Calculated properties

formula, symmetry, system, method, remark, result
melt-quenched amorphous InGaZnO4 (quench rate 3 K/ps), -, "O atom (bonded to 1 In, 1 Ga and 1 Zn; 3.00 Å from the defect) at an O vacancy with one H 3.4 Å away (charge -1; as H on metal; the missing O was bonded to 2 Ga and 2 Zn; the metals nearest to the vacant site are Zn at 1.3 Å, Zn at 1.6 Å, Ga at 2.3 Å, In at 2.8 Å and Ga at 3.2 Å)", HSE06 on r2SCAN geometries, "such values missed their lab check; a learned potential made the glass; it may ionize in a larger cell; metals trap two of the electrons, and in HSE06 such forms are almost never as stable as charge +1", quadrupole coupling C_Q of ¹⁷O 5.50 MHz
reaction Ru(acac)2(CO)2* → Ru(acac)2(CO)* + CO* on Al-terminated RuAl(100) precovered with 14.9 Al per nm², -, "1.61 nm² cell, acac: acetylacetonate", harmonic transition-state theory on RPBE//rev-vdW-DF2, "the program warned about an electronic state; an adsorbed state may be short-lived; the layer is metastable; may be too fast, as any rise to the separated fragments isn't counted; the reactant is unbound in this method, so this means little", log10 of the forward rate constant in s⁻¹ (200 °C) 4.1; log10 of the forward rate constant in s⁻¹ (300 °C) 5.7; log10 of the forward rate constant in s⁻¹ (400 °C) 6.8
Ru2Al3, I4/mmm, Y on Ru's site, PBEsol on r2SCAN geometries, not checked against measurements, solution energy (against bulk Y and bulk Ru) 2.47 eV
amorphous In-Zn-O with In:Zn = 2:1, -, "O atom (bonded to 4 In; 3.13 Å from the defect) at an O vacancy holding one H (charge +1; as H on metal; the missing O was bonded to 3 In; nearest metals In at 1.7 Å, In at 2.0 Å, In at 3.3 Å, Zn at 3.5 Å and In at 3.6 Å)", HSE06 on r2SCAN geometries, such values missed their lab check; a learned potential made the glass; includes a lasting rearrangement of the glass, quadrupole coupling C_Q of ¹⁷O 2.46 MHz
bare (0001) β-Si3N4, -, "surface N atom (bonded to 2 Si, and to C of the adsorbate; 0.3 Å below the adsorbate-free surface's top heavy atom; one of 2 alike) beside intact adsorbed CoCp(CO)2, coverage 0.67 per nm²", HSE06 ΔSCF on r2SCAN+rVV10 geometries, "its lab check passed, but had no case like this; the surface is metastable, as it has a lower form", "core-level N 1s binding energy (from the vacuum level of the adsorbate-free surface, calibrated to one measured line) 404.02 eV; core-level N 1s binding-energy shift (relative to the substrate's own line) 1.36 eV"
*CH2CH2N(CH2)CH2 → *CH2CHN(CH2)CH2 + *H on Ni2Al3(10-11) (Al-terminated), -, -, RPBE//rev-vdW-DF2, not checked against measurements, reaction energy (each species adsorbed separately) 0.02 eV
"Ru(0001), with a quarter layer of O in hcp hollows (2×2)", -, "N atom (bonded to C and Mo) of intact adsorbed Mo(NtBu)2(NMe2)2, coverage 0.57 per nm²", r2SCAN ΔSCF on r2SCAN+rVV10 geometries, not checked against measurements, "core-level N 1s binding-energy shift (relative to N bonded to C and Mo in gaseous Mo(NtBu)2(NMe2)2, after adding the adsorbate-free surface's work function) 0.27 eV; initial-state part of the N 1s shift (relative to N bonded to C and Mo in gaseous Mo(NtBu)2(NMe2)2, after adding the adsorbate-free surface's work function) 2.48 eV; final-state (screening) part of the N 1s shift (relative to N bonded to C and Mo in gaseous Mo(NtBu)2(NMe2)2, after adding the adsorbate-free surface's work function) -2.21 eV"
clean TiC(100) surface, -, "ordered monolayer of the amine C8H19N (R-NH2 → RNH2*, R = octyl), 5.36 molecules per nm², 1 per cell", optB88-vdW on rev-vdW-DF2 geometries, not checked against measurements; noisy by about 0.05 eV, work function of the uncoated surface 4.69 eV